Simulation summary

1. Sn3N4 [I-43d]: PBE+D3(BJ) energy relative to the Fd3̄m phase 154.6 meV per atom
2. AgMnP₂O₇ [P2₁, no. 4]: PBE+U V/N 12.8 Å3/atom
3. Fe8Co7Ni [P4/mmm]: DFT-PBE magnetic moment 2.18 Bohr magnetons per atom
4. Al₄As₃Sb [Amm2, no. 38]: DFT-PBEsol formation energy per atom -0.32 eV/atom